Computed values

At the revPBE level, PdPb2Zn (Pmm2) shows a volume per atom of 24.9 Å3/atom.
According to DFT-r2SCAN, hexagonal MnSb (+2% (0001) biaxial strain) has an average DOS within approximately ±0.2 eV of the Fermi level of 0.391 states/eV per atom, a spin polarization ratio near the Fermi energy of 5.97 % and a maximum site-projected spin moment of 3.713 Bohr magnetons. In experiments on unstrained MnSb (P63/mmc), the ordered moment is 3.3 μB (powder, for Mn, 293 K, form factor extrapolated to H = 0, neutron diffraction).
At the DFT-PBEsol level, an atomically thin sheet of TiSSe shows an E_vac − E_F of 5.50 eV.
According to SevenNet-l3i5+D3(BJ) (machine-learned potential), In2SeS (R3m) has a volume per atom of 28.1 Å3/atom.
According to DFT-PBEsol, SnSi3C2Ge2 (Pmm2) (+0.75% uniaxial strain along [010]) has a volume per atom of 16.3 Å3/atom.
At the PBE+rVV10L level, cubic perovskite PbSnO3 (Pm-3m) (remark: without LO-TO splitting) shows a highest phonon wavenumber at q = 0 (without LO–TO splitting) of 655 cm-1.
At the SevenNet-l3i5+D3(BJ) (machine-learned potential) level, LiCd₅O₃F₅ (R3m, No. 160) shows a modulus of rigidity (Hill average) of 19.29 GPa, a Young's modulus (Voigt–Reuss–Hill average) of 52.97 GPa, an elastic constant C11 of 101.5 GPa, an elastic constant C12 of 62.62 GPa, an elastic constant C13 of 51.87 GPa and an elastic constant C33 of 92.76 GPa.
According to rev-vdW-DF2, NaBiSe₂ (Fd-3m, No. 227) (remark: doubtful: it includes the strain energy of another functional's geometry) has a ΔE relative to the R-3m configuration of 1.153 meV/atom.
At the DFT-r2SCAN level, NaAg₃Al (P6/mmm, No. 191) shows a volume per atom of 19.3 Å3/atom.
At the DFT-PBE level, Sn₂GeTe₃ (P-3m1, No. 164) (+1.8% [1-100]/[11-20] shear strain) shows a mean nearest-neighbor separation of 3.098 Å, a shortest bond length from Ge to its first coordination sphere of 3.027 Å and a distance from germanium to the furthest atom in its first coordination sphere of 3.062 Å.
At the DFT-PBEsol level, CsGaRe₂O₆ (P4/mmm, No. 123) (-1% (001) biaxial strain) (remark: doubtful) shows a maximum site-projected spin moment of 0.175 Bohr magnetons and a ΔE vs. the undeformed cell of 3.489 meV/atom.
At the DFT-PBEsol level, Al₂CTe (R3m, No. 160) (-3% axial strain along [1-100] at fixed cross-section) shows a calculated VBM–CBM gap of 0.00 eV.
According to DFT-PBEsol, HfSnSi₂O₈ (P2, No. 3) (remark: doubtful) has a harmonic mean of the directional hole effective masses of 2.468 m₀.
At the DFT-r2SCAN level, K₂AgNbS₄ (Fddd, No. 70) shows a calculated smallest valence-to-conduction band gap at the same k-point of 2.439 eV.
According to DFT (LDA), Na3RbF4 (Imma) (Imma order with 50% unlike pairs) (remark: doubtful) has a harmonic mean of the directional hole effective masses of 1.739 m₀.
According to DFT-PBEsol, NaPSeTe (P3m1, No. 156) has a volume per atom of 30.9 Å3/atom.